First-principles data

[PBEsol] BaSrBiSbO6 (space group R3): min. optical phonon freq. at Γ (imag. as negative) = 65.93 1/cm
[r²SCAN] Ru2Cu2Zn3Cd (space group Fmmm), under biaxial strain of +2% in the (001) plane, other dimensions fixed: min. optical phonon freq. at Γ (imag. as negative) = 54.88 1/cm
[r²SCAN] Na3LuBr6 (space group R3), using the Na3LuCl6 cell parameters: min. optical phonon freq. at Γ (imag. as negative) = 55.87 1/cm
[SevenNet-0 (machine-learned potential)] BaMg2P2O8 (space group R-3): min. optical phonon freq. at Γ (imag. as negative) = 77.37 1/cm
[PBEsol] Cd4SnTe5 (space group R3m), using the Cd4ZnTe5 cell parameters: min. optical phonon freq. at Γ (imag. as negative) = -27.48 1/cm
[PET-OMAD-S (machine-learned potential)] CsLiPdF6 (space group P312): min. optical phonon freq. at Γ (imag. as negative) = 48.76 1/cm
[r²SCAN] AgPbBr3 (space group Pm): min. optical phonon freq. at Γ (imag. as negative) = 16.46 1/cm, direction-averaged optical dielectric constant = 4.086, n∞ (orientational average) = 2.021
[PBEsol] NiCu2Zn3 (space group P4/mmm): min. optical phonon freq. at Γ (imag. as negative) = 95.59 1/cm, basal-plane resistivity due to electron-phonon scattering at 300 K = 5.681 uOhm cm, e-ph resistivity at 300 K (I ∥ c) = 4.186 uOhm cm, electron-phonon interaction constant lambda = 0.217, electron mean free path (EMFP) at 300 K = 18.13 nm
[r²SCAN] Fr2MoCuI6 (space group Fm-3m) (remark: not the ground state): min. optical phonon freq. at Γ (imag. as negative) = -35.80 1/cm
[r²SCAN] CuSnF6 (space group P-1), uniaxial strain ∥ [010]: -4.5%: min. optical phonon freq. at Γ (imag. as negative) = 118.1 1/cm
[r²SCAN] LiIn3As2Te2 (space group P-4m2): min. optical phonon freq. at Γ (imag. as negative) = 38.47 1/cm
[LDA] SrIrGe2 (space group R-3m): min. optical phonon freq. at Γ (imag. as negative) = 72.26 1/cm
[r²SCAN] CsScTe2 (space group Ama2): min. optical phonon freq. at Γ (imag. as negative) = 22.48 1/cm, direction-averaged optical dielectric constant = 4.001, n∞ (orientational average) = 2.000
[r²SCAN] Sn5Ge4Si (space group Imm2), strained +1.5% in shear between [001] and [100]: min. optical phonon freq. at Γ (imag. as negative) = 38.96 1/cm
[PBEsol] BaCu2Al (space group P63/mmc): min. optical phonon freq. at Γ (imag. as negative) = 31.90 1/cm, basal-plane resistivity due to electron-phonon scattering at 300 K = 16.07 uOhm cm, e-ph resistivity at 300 K (I ∥ c) = 88.11 uOhm cm, electron-phonon interaction constant lambda = 0.412, electron mean free path (EMFP) at 300 K = 6.666 nm
[PBEsol] PtZn3 (space group P63/mmc): min. optical phonon freq. at Γ (imag. as negative) = 70.49 1/cm, basal-plane resistivity due to electron-phonon scattering at 300 K = 9.692 uOhm cm, e-ph resistivity at 300 K (I ∥ c) = 7.071 uOhm cm, electron-phonon interaction constant lambda = 0.400, electron mean free path (EMFP) at 300 K = 10.96 nm